Calculated properties

According to r²SCAN+rVV10, In substituting for Hg (site 2 of 2) in MgHgZnS3 [P3m1] (1 in 8) has a theoretical widest gap near the Fermi level of 1.076 eV and a theoretical gap between filled and empty levels of 0.000 eV.

According to r²SCAN+D3(BJ)-ATM, a neutral oxygen-site vacancy (V(O)) (site 2 of 4) in Sr₃Zr₂RuO₉ [P4/mmm, #123] (30-atom simulation cell) has a density of states within about 0.4 eV of the Fermi level of 0.137 states/eV per atom, a spin polarisation near the Fermi level of -78.59 %, a net spin moment of the cell of 2.028 μB and a largest spin moment on one atom of 0.683 μB.

According to vdW-DF2, a (0 1 0)-oriented La₃Pt₂NiZnSn₂ surface [Amm2, #38] (film 12.9 angstroms in thickness) has a work function of 3.18 eV.

At the HISS+SOC level, an ultrathin sheet of CaBiBS₄ [C2/m, #12] (2 layers thick) (remark: doubtful) shows a hole mass (harmonic mean over directions) of 0.560 m_e.

According to DFT (r2SCAN), Hf substituting for Sr in cubic SrTiO3 [Pm-3m] (1 in 8) (remark: doubtful: the moment doesn't fit the electron count, so bands are partly filled on this k-mesh) has a theoretical widest gap near the Fermi level of 2.600 eV and a theoretical gap between filled and empty levels of 0.000 eV. Experimentally, undoped SrTiO3 (Pm-3m) has a band gap of 3.2 eV (298 K).

At the WC level, a rubidium atom occupying a barium lattice site (Rb(Ba)) in Ba₂OsHO₆ [Cm, #8] (1/10 substitution) (remark: not the ground state; doubtful: the moment doesn't fit the electron count, so bands are partly filled on this k-mesh) shows a theoretical widest gap near the Fermi level of 1.228 eV and a theoretical gap between filled and empty levels of 0.000 eV.

According to SCAN+rVV10, Ba substituting for Y in orthorhombic LaYO3 [Pnma] (25% Ba) has a theoretical widest gap near the Fermi level of 3.205 eV and a theoretical gap between filled and empty levels of 1.264 eV.

According to vdW-DF2, N substituting for O (site 1 of 3) in ZnSiO3 [R3m] (16.7% N) has a net spin moment of the cell of 1 μB and a largest spin moment on one atom of 0.515 μB.

According to r²SCAN+SOC, Zr substituting for Hf (6-fold site) in Hf10VSnSb4 [C2] (1 in 20) (remark: doubtful: it includes the strain energy of another functional's geometry) has a substitution energy of -0.28 eV.

At the MVS level, PuH₂ [Fm3̄m, #225] (remark: not the ground state) shows a density of states within about 0.4 eV of the Fermi level of 1.047 states/eV per atom, a spin polarisation near the Fermi level of 74.23 % and a largest spin moment on one atom of 5.048 μB.

According to DFT (PBEsol), a (112̄0)-oriented TaNiSi surface [R3̄m, #166] (film 3.9 angstroms in thickness) has a surface energy of 2.18 J/m2.

According to DFT (LDA), La substituting for Ba in BaOsF6 [R-3m] (1 in 4) has a net spin moment of the cell of 7.002 μB and a largest spin moment on one atom of 1.405 μB.

According to DFT (r2SCAN), a zinc atom occupying a gallium lattice site (Zn(Ga)) in NiGa₄Al [I4/mcm, #140] (1/16 substitution) (remark: doubtful) has a density of states within about 0.4 eV of the Fermi level of 0.262 states/eV per atom.

According to DFT (PBEsol), Nb₅MoPt₂ [P4̄m2, #115] has a volume of 16.6 Å³/atom.

According to r²SCAN+rVV10, a tin atom occupying a niobium lattice site (Sn(Nb)) in lithium niobite (LiNbO₂) (1/8 substitution) (remark: doubtful: the moment doesn't fit the electron count, so bands are partly filled on this k-mesh) has a net spin moment of the cell of 0.875 μB and a largest spin moment on one atom of 0.068 μB.

At the PET-MAD-S 1.6 (machine-learned potential) level, Sc6PtTe2 [P-62m] shows a formation energy of -0.99 eV/atom.

At the DFT (r2SCAN) level, a carbon atom occupying a nitrogen lattice site (C(N)) in MgSc₂InN [P4/mmm, #123] (1/8 substitution) shows a substitution energy of 2.57 eV.

According to DFT (r2SCAN), V₄Mo₅ [C2/m, #12] has a formation energy of -0.14 eV/atom.

According to DFT (r2SCAN), ordered Mg₀.₅Cd₀.₅Se [P4̄m2, #115] has a lattice constant a of 4.279 Å and a lattice constant c of 6.011 Å.

At the SevenNet-l3i5 (machine-learned potential) level, Co₅BSi₂ [I4/mcm, #140] (remark: without LO-TO splitting) shows a highest zone-center phonon of 530 cm-1.

At the r²SCAN+rVV10 level, a copper atom occupying an iron lattice site (Cu(Fe)) (site 1 of 3) in FeGa [R3̄m, #166] (1/13 substitution) shows a density of states within about 0.4 eV of the Fermi level of 0.433 states/eV per atom, a spin polarisation near the Fermi level of -57.62 %, a net spin moment of the cell of 27.78 μB and a largest spin moment on one atom of 2.643 μB.

At the r²SCAN+D3(BJ) level, a selenium atom occupying a chlorine lattice site (Se(Cl)) in Cs₂TlTiCl₆ [R3̄, #148] (1/18 substitution) shows a net spin moment of the cell of 2 μB and a largest spin moment on one atom of 0.869 μB.

At the optB88-vdW level, a neutral barium-site vacancy (V(Ba)) (site 1 of 2) in Ba₂BiNbO₆ [R3, #146] (30-atom simulation cell) (remark: doubtful) shows a net spin moment of the cell of 0.317 μB and a largest spin moment on one atom of 0.043 μB.

At the r²SCAN+rVV10 level, a (1 0 0)-oriented Ag₂GaBO₄ surface [I4̄, #82] (film 7.3 angstroms in thickness) shows a surface energy of 1.55 J/m2.

At the SG4 level, a (112̄0)-oriented Sr₂CuO₂Br surface [R3̄m, #166] (film 8.0 angstroms in thickness) (remark: doubtful: it includes the strain energy of another functional's geometry) shows a surface energy of 0.60 J/m2.

According to EV93, a neutral Ag vacancy (site 1 of 3) in MgPd6Ag5 [C2/m] (36-atom cell) has a density of states within about 0.4 eV of the Fermi level of 0.479 states/eV per atom.

At the PET-OMat-S (machine-learned potential) level, Hf₄ZrRh [P4/mmm, #123] (remark: without LO-TO splitting) shows a highest zone-center phonon of 150 cm-1.

According to hybrid DFT (HSE06), an arsenic atom occupying a bismuth lattice site (As(Bi)) (next to 8 Bi and 4 Ca) in CaLaBi₆ [P4/mmm, #123] (1/24 substitution) has a density of states within about 0.4 eV of the Fermi level of 0.465 states/eV per atom.

According to hybrid DFT (HSE06), a neutral Au vacancy in TiNi4Au [F-43m] (24-atom cell, from the pure elements) (remark: doubtful: it includes the strain energy of another functional's geometry) has a formation energy of 2.59 eV.

According to hybrid DFT (HSE06), AgCuIn₂S₄ [I4̄2m, #121] (remark: doubtful: it includes the strain energy of another functional's geometry) has a formation energy of -0.58 eV/atom.

According to hybrid DFT (HSE06), Ti substituting for Sc in Y5Sc4In4 [P-1] (1 in 8) (remark: doubtful: it includes the strain energy of another functional's geometry) has a substitution energy of 0.59 eV.

According to PET-MAD-S 1.6 (machine-learned potential), Hf4Ti4C5 [R3m] has a bulk modulus of 147 GPa.